Computed values

| compound | symmetry | theory | net moment [μB per atom] |
|---|---|---|---|
| La3SiTe2 | Fddd | r2SCAN+rVV10 | 0.00 |
| GaTaO4 | C2/m | DFT (r2SCAN) | 0.00 |
| CoPt8 | I4/mmm | DFT (r2SCAN) | 0.48 |
| MgTiN2 | R-3m | HSEsol | 0.00 |